Calculated properties

Within r2SCAN meta-GGA, SrGeTeS6 (P312) (remark: doubtful: it includes the strain energy of another functional's geometry) is found to have an enthalpy of formation of -0.5 eV atom⁻¹.
Within PET-OMat-S (machine-learned potential), Au3AgIn (P3m1) is found to have an enthalpy of formation of -0.1 eV atom⁻¹.
the Li-Ir compound LiIr3 (Imm2) was studied in optB88-vdW (remark: doubtful: it includes the strain energy of another functional's geometry), where its enthalpy of formation equals -0.2 eV atom⁻¹.
marcasite FeTe2 (Pnnm) was studied in GGA-PBE (remark: doubtful: it includes the strain energy of another functional's geometry), where its enthalpy of formation equals -0.1 eV atom⁻¹. In the lab, FeTe2 (Pnnm) shows a formation enthalpy of -17.3 kcal/mol (ε, 298 K).
Nb4As3P (C2) was studied in SevenNet-l3i5 (machine-learned potential), where its enthalpy of formation equals -0.8 eV atom⁻¹.
Within GGA-PBE, CaCuP (calcium copper phosphide) (P63/mmc) (remark: doubtful: it includes the strain energy of another functional's geometry) is found to have an enthalpy of formation of -0.9 eV atom⁻¹.
the Co-Pt-Al compound CoPtAl2 (Pmc21) was studied in r2SCAN meta-GGA (remark: doubtful: it includes the strain energy of another functional's geometry), where its enthalpy of formation equals -0.6 eV atom⁻¹.
Ga2ScAlO6 (gallium scandium aluminum oxide) (R3) was studied in MACE-MPA-0 (machine-learned potential), where its enthalpy of formation equals -2.7 eV atom⁻¹.
Within GGA-PBEsol, CuNiCo4S8 (copper nickel cobalt sulfide) (F-43m) is found to have an enthalpy of formation of -0.6 eV atom⁻¹.
Within PET-OMat-S (machine-learned potential), Ti3Pt3GeSi2 (P-62m) is found to have an enthalpy of formation of -0.9 eV atom⁻¹.
Within MACE-MPA-0 (machine-learned potential), Ge3CSi4O16 (C2) is found to have an enthalpy of formation of -2.3 eV atom⁻¹.
MgGeO3 ilmenite was studied in GGA-PBEsol (remark: doubtful: it includes the strain energy of another functional's geometry), where its enthalpy of formation equals -2.3 eV atom⁻¹. Experimentally, MgGeO3 (phase not stated) has a formation enthalpy of -2.5046 eV/atom (298 K).
Within optB88-vdW, Ni2Ge3 (nickel germanide) (P-3m1) (remark: doubtful: it includes the strain energy of another functional's geometry) is found to have an enthalpy of formation of 0.0 eV atom⁻¹.
Within MS2, GaAlP2 (gallium aluminum phosphide) (R3m) (remark: doubtful: it includes the strain energy of another functional's geometry) is found to have an enthalpy of formation of -0.6 eV atom⁻¹.
Ge2Se3S (C2) was studied in GGA-PBEsol, where its enthalpy of formation equals -0.2 eV atom⁻¹.
Within GGA-PBE, InGaSc2O6 (indium gallium scandium oxide) (R3) is found to have an enthalpy of formation of -2.6 eV atom⁻¹.
AlIn3Ga2Se4S2 (Cm) was studied in PET-OMat-S+D3(BJ) (machine-learned potential), where its enthalpy of formation equals -0.6 eV atom⁻¹.
A sheet of Bi3SbSeTe5 (Cm) (1 layer) was studied in SevenNet-0 (machine-learned potential) (remark: doubtful: it includes the strain energy of another functional's geometry), where its enthalpy of formation equals -0.3 eV atom⁻¹.
Within GGA-PBEsol, AlIn2As3 (Cmc21) is found to have an enthalpy of formation of -0.3 eV atom⁻¹.
Zn2Al3CrS8 (zinc aluminum chromium sulfide) (R-3m) was studied in GGA-PBE, where its enthalpy of formation equals -1.0 eV atom⁻¹.
Within MACE-MPA-0 (machine-learned potential), a sheet of Pb3SO6 (P21/m) (1 layer) (remark: doubtful: it includes the strain energy of another functional's geometry) is found to have an enthalpy of formation of -1.4 eV atom⁻¹.
Li6VBr2Cl6 (Fm-3m) was studied in rSCAN (remark: doubtful: it includes the strain energy of another functional's geometry), where its enthalpy of formation equals -1.9 eV atom⁻¹.
Ga2AlPAs2 (Pm) was studied in PET-MAD-S 1.6 (machine-learned potential), where its enthalpy of formation equals -0.5 eV atom⁻¹.
Within r2SCAN meta-GGA, Sn2SbBr (P-6m2) is found to have an enthalpy of formation of -0.2 eV atom⁻¹.